compound  case  theory  remark  result
gaseous SnMe3(SiMe3)  name: trimethyl(trimethylsilyl)tin  PBE0-D3(BJ)//ωB97X-D3(BJ)  not checked against measurements; the ion is at best metastable  electron affinity E(optimized neutral) − E(optimized anion) -0.55 eV; vertical detachment energy of the anion 0.58 eV
(CH₃)₃CN-covered Mo(110)  cell cross-section 1.75 nm^2  r2SCAN+rVV10//rev-vdW-DF2  not checked against measurements  integral formation energy per adsorbate at 0.6 nm⁻² coverage, vs. CH₄(g), NH₃(g) and H₂(g) 0.89 eV; integral formation energy per adsorbate at 1.1 nm⁻² coverage, vs. CH₄(g), NH₃(g) and H₂(g) 0.85 eV; integral formation energy per adsorbate at 1.7 nm⁻² coverage, vs. CH₄(g), NH₃(g) and H₂(g) 0.84 eV; integral formation energy per adsorbate at 2.3 nm⁻² coverage, vs. CH₄(g), NH₃(g) and H₂(g) 0.83 eV; integral formation energy per adsorbate at 2.9 nm⁻² coverage, vs. CH₄(g), NH₃(g) and H₂(g) 0.97 eV; integral formation energy per adsorbate at 3.4 nm⁻² coverage, vs. CH₄(g), NH₃(g) and H₂(g) 1.16 eV
near-interface Ga dangling bond with three N back-bonds at SiO₂ on both polar faces of Al₀.₂₅Ga₀.₇₅N  0.6 Å into the Al0.25Ga0.75N from interface 1, the metal face, (0001), of Al0.25Ga0.75N against SiO2, total charge +1, reaction: Ga-H + H on an anion → bare Ga + H2  hybrid DFT (HSE06)  one path at one site in one model; not checked against measurements  ETS − EFS 0.23 eV
CH₃CH₂CH₂CH* → CH₃CH₂CH₂C* + H* on Ru/Si-terminated RuSi(110) with the CsCl structure  -  harmonic transition-state theory on rev-vdW-DF2  this method missed its lab check on barriers  log10 k_fwd (s⁻¹) at 200 °C 12.0; log10 k_fwd (s⁻¹) at 300 °C 12.3; log10 k_fwd (s⁻¹) at 400 °C 12.4; base-10 logarithm of the per-site reverse rate constant in s⁻¹ at 300 °C and unit coverages 9.9
surface decomposition of CHCHCHCHCH* to CHCHCHCCH* + H* on the Si termination of NbSi₂(101̄2)  -  RPBE//rev-vdW-DF2  not checked against measurements  reaction energy for separately adsorbed reactants and products -0.39 eV
wurtzite ZnO with Na on 8.33% of the cation sites and Al on 8.33% of the cation sites  stress-free, one quasi-random Zn40Na4Al4O48 cell, single domain  DFT (r2SCAN)  not checked against measurements  elastic constant C11 191 GPa; elastic constant C12 113 GPa; elastic constant C13 100 GPa; elastic constant C33 187 GPa; elastic constant C44 37 GPa
extra F atom at the dangling bond of a C atom bound to three Si atoms near the interface of SiO₂ on the (0001) and (000-1) faces of 4H-SiC  in the 4H-SiC, 1.0 Å away from interface 2 with SiO₂, C face (0001̄)  DFT (r2SCAN)  one site in one model; shallow levels aren't counted; a lower structure may be missing  charge state of lowest formation energy for EF from Ev to Ec of 4H-SiC 0.00 e
gaseous TaMeCl  name: chloro(methyl)tantalum  r2SCAN-D4//ωB97X-D3(BJ)  the doublet is spin-contaminated, so the true gap may differ much; a ground state's spin is unsure  electronic spin-state splitting E_doublet − E_quartet 0.04 eV